formula	system	method	Bader charge on the Sc atom [e]	Hirshfeld moment on Sc [Bohr magnetons]	spin moment of the whole cell (N↑ − N↓) [Bohr magnetons]	nearest-neighbour Sc–Se distance [Å]
Sc single atom on defective free-standing 1H-WSe₂ monolayer with one missing W atom	adsorbed from above	r2SCAN+rVV10	1.63	0.07	3	2.44